Simulation summary

Within r2SCAN+U, Na in an interstitial position in La9Ni5O19 [Fmm2, #42] is found to have a volume that one added Na atom takes up of 6.4 Å³ and a change of the cell's net moment with one Na atom added of 0.35 μB.
Interstitial Na in CuGe12Si16P3 [P1] was studied in r2SCAN meta-GGA, where its volume that one added Na atom takes up equals 16.9 Å³.
Na in an interstitial position in Sc2O3 [R-3c, #167] was studied in r2SCAN meta-GGA, where its volume that one added Na atom takes up equals 10.7 Å³ and its change of the cell's net moment with one Na atom added equals 0.99 μB.
Within r2SCAN+rVV10, interstitial Na in Mg2TeSe [R3m] is found to have a volume that one added Na atom takes up of 15.0 Å³ and a change of the cell's net moment with one Na atom added of 0.00 μB.